Computed values

Calculations on a Rh self-adatom on Rh(111) with 25 at.% Pb in the outermost layer with transition-state theory on PBEsol (remark: not checked against measurements; the added element's arrangement is assumed; the prefactor is assumed, and may be tenfold off) yield a single-path rate of place exchange between adatom and surface atom at 25 °C of 1.1e-07 s⁻¹, a single-path rate of place exchange between adatom and surface atom at 100 °C of 0.00069 s⁻¹, a single-path rate of place exchange between adatom and surface atom at 250 °C of 15 s⁻¹ and a single-path rate of place exchange between adatom and surface atom at 400 °C of 3700 s⁻¹.
Calculations on a W self-adatom on W(110) with 25 at.% Pt in the outermost layer with transition-state theory on PBEsol with r2SCAN+rVV10's prefactor (remark: not checked against measurements; the added element's arrangement is assumed; the prefactor is assumed, and may be tenfold off) yield a single-path rate of place exchange between adatom and surface atom at 25 °C of 5.8e-08 s⁻¹, a single-path rate of place exchange between adatom and surface atom at 100 °C of 0.00051 s⁻¹, a single-path rate of place exchange between adatom and surface atom at 250 °C of 16 s⁻¹ and a single-path rate of place exchange between adatom and surface atom at 400 °C of 4900 s⁻¹.
With transition-state theory on PBEsol with r2SCAN+rVV10's prefactor, we obtain for a single Mo adatom on Cu(100) with Mg in a quarter of its top layer (remark: not checked against measurements; the adatom is metastable, as it's lower once it enters or rearranges the surface; the added element's arrangement is assumed; the prefactor is assumed, and may be tenfold off) a single-path rate of place exchange between adatom and surface atom at 25 °C of 4.2 s⁻¹, a single-path rate of place exchange between adatom and surface atom at 100 °C of 1000 s⁻¹, a single-path rate of place exchange between adatom and surface atom at 250 °C of 520000 s⁻¹ and a single-path rate of place exchange between adatom and surface atom at 400 °C of 1.7e+07 s⁻¹.
With transition-state theory on r2SCAN+rVV10, we obtain for a single Ru adatom on Mo(110) with Mg in a quarter of its top layer (remark: not checked against measurements; the added element's arrangement is assumed; the prefactor is assumed, and may be tenfold off) a single-path rate of place exchange between adatom and surface atom at 25 °C of 3.3e-17 s⁻¹, a single-path rate of place exchange between adatom and surface atom at 100 °C of 2.1e-11 s⁻¹, a single-path rate of place exchange between adatom and surface atom at 250 °C of 8.5e-05 s⁻¹ and a single-path rate of place exchange between adatom and surface atom at 400 °C of 0.39 s⁻¹.
Calculations on a single Cu adatom on Ta(110) with Si in a quarter of its top layer with transition-state theory on RPBE with r2SCAN+rVV10's prefactor (remark: not checked against measurements; the added element's arrangement is assumed; the prefactor is assumed, and may be tenfold off) yield a single-path rate of place exchange between adatom and surface atom at 25 °C of 67 s⁻¹, a single-path rate of place exchange between adatom and surface atom at 100 °C of 9800 s⁻¹, a single-path rate of place exchange between adatom and surface atom at 250 °C of 2.9e+06 s⁻¹ and a single-path rate of place exchange between adatom and surface atom at 400 °C of 6.8e+07 s⁻¹.
With transition-state theory on RPBE, we obtain for a Co self-adatom on Co(0001) with 25 at.% Mg in the outermost layer (remark: not checked against measurements; the added element's arrangement is assumed; the prefactor is assumed, and may be tenfold off) a single-path rate of place exchange between adatom and surface atom at 25 °C of 2.6e-11 s⁻¹, a single-path rate of place exchange between adatom and surface atom at 100 °C of 1.3e-06 s⁻¹, a single-path rate of place exchange between adatom and surface atom at 250 °C of 0.28 s⁻¹ and a single-path rate of place exchange between adatom and surface atom at 400 °C of 260 s⁻¹.
With transition-state theory on PBEsol, we obtain for a single Mo adatom on Ru(0001) with Ag in a quarter of its top layer (remark: not checked against measurements; the added element's arrangement is assumed; the prefactor is assumed, and may be tenfold off) a single-path rate of place exchange between adatom and surface atom at 25 °C of 7.4e-26 s⁻¹, a single-path rate of place exchange between adatom and surface atom at 100 °C of 2.7e-18 s⁻¹, a single-path rate of place exchange between adatom and surface atom at 250 °C of 1.1e-09 s⁻¹ and a single-path rate of place exchange between adatom and surface atom at 400 °C of 6.9e-05 s⁻¹.
With transition-state theory on RPBE with r2SCAN+rVV10's prefactor, we obtain for a single Si adatom on Ag(111) (remark: the same calculation in r2SCAN+rVV10 missed its lab check on barriers; the prefactor is assumed, and may be tenfold off) a single-path rate of place exchange between adatom and surface atom at 25 °C of 2e+06 s⁻¹, a single-path rate of place exchange between adatom and surface atom at 100 °C of 3.6e+07 s⁻¹, a single-path rate of place exchange between adatom and surface atom at 250 °C of 9.7e+08 s⁻¹ and a single-path rate of place exchange between adatom and surface atom at 400 °C of 6e+09 s⁻¹.
With transition-state theory on RPBE with r2SCAN+rVV10's prefactor, we obtain for an Ir self-adatom on Ir(111) with 25 at.% Ge in the outermost layer (remark: not checked against measurements; the adatom is metastable, as it's lower once it enters or rearranges the surface; the adatom is partly embedded, or the surface buckles under it; the added element's arrangement is assumed; the prefactor is assumed, and may be tenfold off) a single-path rate of place exchange between adatom and surface atom at 25 °C of 3e+09 s⁻¹, a single-path rate of place exchange between adatom and surface atom at 100 °C of 1.3e+10 s⁻¹, a single-path rate of place exchange between adatom and surface atom at 250 °C of 6.6e+10 s⁻¹ and a single-path rate of place exchange between adatom and surface atom at 400 °C of 1.7e+11 s⁻¹.
With transition-state theory on PBEsol, we obtain for an isolated Co adatom on Pd(100) (remark: the same calculation in r2SCAN+rVV10 missed its lab check on barriers; the prefactor is assumed, and may be tenfold off) a single-path rate of place exchange between adatom and surface atom at 25 °C of 390 s⁻¹, a single-path rate of place exchange between adatom and surface atom at 100 °C of 40000 s⁻¹, a single-path rate of place exchange between adatom and surface atom at 250 °C of 8e+06 s⁻¹ and a single-path rate of place exchange between adatom and surface atom at 400 °C of 1.5e+08 s⁻¹.